DFT results

| compound | space group | system | experiment | functional | remark | result |
|---|---|---|---|---|---|---|
| Ca4Sb2Se | P-6m2 | Sn substituting for Sb, 12.5% Sn | - | PBE+D3 | - | net spin magnetization integrated over the cell 1 Bohr magnetons; largest local magnetic moment (spin contribution) 0.291 Bohr magnetons |
| SnGaAg$_{6}$ | P$\bar{6}$m2 | - | - | PET-OMat-S (machine-learned potential) | - | elastic tensor component C$_{44}$ 10.03 GPa; maximum phonon frequency at Γ (simulation cell) 142.3 cm-1; Poisson's ratio from the Hill-averaged bulk and shear moduli 0.434; longitudinal wave speed c$_{L}$ in a polycrystal 3.057 km/s; aggregate shear-wave velocity V$_{S}$ 1.046 km/s; Debye temperature from elastic constants 133.8 K |
| Pd$_{2}$LaAs$_{2}$ | I4/mmm | (1 0 0) face, 10.6 Å film | - | r²SCAN+SOC | - | work function Φ 3.9 eV |
| AuPt | P4/mmm | - | - | r2SCAN | - | cell volume per atom 16 Å³/atom |
| alpha-quartz SiO$_{2}$ | - | (0001) face, 9.1 Å film | SiO2 (amorphous): ionisation energy 9.4 eV | HSE06+D3(BJ) | - | ionization energy 9.6 eV |
| zinc-blende AlP | F-43m | neutral P vacancy, 54-atom cell, P-rich | - | PBE+D3(BJ) | doubtful: it includes the strain energy of another functional's geometry | defect formation enthalpy ΔH$_{f}$ 4.7 eV |
| Al$_{4}$P$_{3}$As | R3m | neutral phosphorus monovacancy ($\mathrm{V_{P}}$) (site 2 of 3), 32-atom cell, from the pure elements | - | PBE | doubtful | defect formation enthalpy ΔH$_{f}$ 4.1 eV |
| HgPt$_{3}$ | Pm$\bar{3}$m | (1 1 1) face, 9.3 Å film | - | r2SCAN | - | density of electronic states g(E) within roughly 0.2 eV on either side of the Fermi level 1.019 states/eV per atom |
| WMo3SeTe7 | P3m1 | P substituting for Te (site 5 of 7), 1 in 28 | - | rVV10 | - | substitution energy 0.2 eV |
| ZnHgSSe | P3m1 | (11$\bar{2}$0) face, 4.1 Å film | - | HSE06@PBE | - | theoretical band gap 3.0 eV |
| AlGaIn2P4 | Amm2 | - | - | PET-OMAD-S (machine-learned potential) | - | maximum phonon frequency at Γ (simulation cell) 409.8 cm-1; Ga$_{3}$AlP$_{4}$–In$_{3}$AlP$_{4}$ mixing energy (Amm2 endmembers as reference) 6.339 meV per atom |
| Hf$_{3}$Al$_{4}$C$_{6}$ | R$\bar{3}$m | neutral hafnium monovacancy ($\mathrm{V_{Hf}}$) (site 2 of 2), 52-atom cell, from the pure elements | - | r2SCAN | doubtful: it includes the strain energy of another functional's geometry | defect formation enthalpy ΔH$_{f}$ 9.9 eV |
| Al$_{2}$O$_{3}$ | - | slab cut parallel to the (100) plane, about 12 Å thick, with In for the outermost Al | - | PBEsol | - | conduction band minimum below the vacuum level 3.5 eV |
| NiPdGe$_{2}$ | Pmn2$_{1}$ | (1 0 0) face, 5.3 Å film | - | SevenNet-l3i5 (machine-learned potential) | - | surface energy per unit area 1.0 J/m2 |
| zinc-blende GaN | - | (1 1 0) face, 11.0 Å film | - | LDA | - | surface energy per unit area 2.2 J/m2 |
| Cd7S5Se2 | R3m | neutral Cd vacancy (site 4 of 7), 42-atom cell | - | PBE | - | mean radial displacement of the defect's first coordination shell (positive outward) -0.014 Å; largest atomic shift in the host crystal 0.111 Å |
| InGaAlAs3 | Cm | (010) surface, 6.2 Å film | - | HSE06@PBE | - | ionization energy 5.5 eV |
| TiHf$_{4}$C$_{2}$N$_{3}$ | Cm | neutral titanium-on-hafnium antisite ($\mathrm{Ti_{Hf}}$) (site 3 of 4), 30-atom cell | - | r2SCAN | - | mean radial displacement of the defect's first coordination shell (positive outward) -0.030 Å; largest atomic shift in the host crystal 0.090 Å |
| BiSb | R3m | (11$\bar{2}$0) face, 9.0 Å film | - | HSE06@PBE | - | ionization energy 4.5 eV |
| C | R$\bar{3}$m | nanosheet, 5 layers | C (graphene): work function 4.5 eV (monolayer, pristine, undoped) | r2SCAN | - | work function Φ 4.3 eV |
| PbSiCSn | Cm | - | - | r2SCAN | doubtful | density of electronic states g(E) within roughly 0.4 eV on either side of the Fermi level 0.279 states/eV per atom |
| TaHfSe$_{4}$ | C2/m | nanosheet, 1 layer | - | LDA | - | work function Φ 5.1 eV |
| Mn$_{2}$CaSb$_{2}$ | P$\bar{3}$m1 | neutral calcium-on-antimony antisite ($\mathrm{Ca_{Sb}}$), under -2.4% of biaxial strain in the (0001) plane (on the ordered crystal's own axes), 30-atom cell | - | r2SCAN | doubtful | density of electronic states g(E) within roughly 0.4 eV on either side of the Fermi level 0.370 states/eV per atom; degree of spin polarisation around E$_{F}$ 12.96 % |
| VO$_{2}$ | Pnma | (0 1 0) face, 5.7 Å film | - | PBEsol | - | average distance from each atom to its closest neighbor 1.767 Å; film thickness (nucleus to nucleus) 4.981 Å; shortest interatomic distance 1.760 Å |
| chalcopyrite SnZnSb$_{2}$ | - | sulfur incorporated on the antimony sublattice ($\mathrm{S_{Sb}}$), 1 in 16 | - | r2SCAN | - | theoretical gap between the highest occupied and lowest unoccupied levels 0.000 eV |
| GaInPAs | Cm | (0 1 0) face, 8.3 Å film | - | PBE | - | conduction band minimum below the vacuum level 3.9 eV |
| InN | - | (10$\bar{1}$0) face, 9.3 Å film | - | optB88-vdW | doubtful: it includes the strain energy of another functional's geometry | surface energy per unit area 1.4 J/m2 |
| Sr2HfTiO6 | I4/m | (100) surface, 5.7 Å film | - | PBE+U | - | conduction band minimum below the vacuum level 1.2 eV |
| Ti2TaNbSi8 | Cm | neutral Nb-on-Ti antisite, 24-atom cell, from the pure elements | - | PET-OMat-S (machine-learned potential) | - | defect formation enthalpy ΔH$_{f}$ 0.5 eV |
| Ni$_{4}$WTi | C2/m | (1 0 0) face, 3.9 Å film | - | PET-OMat-S (machine-learned potential) | - | surface energy per unit area 2.5 J/m2 |
| TiHfN | Pmn2$_{1}$ | - | - | MACE-MPA-0 (machine-learned potential) | - | bulk modulus 191 GPa |
| GaIrLi$_{2}$ | F$\bar{4}$3m | silicon incorporated on the gallium sublattice ($\mathrm{Si_{Ga}}$), 1 in 8 | - | PET-OMAD-S (machine-learned potential) | - | substitution energy -0.7 eV |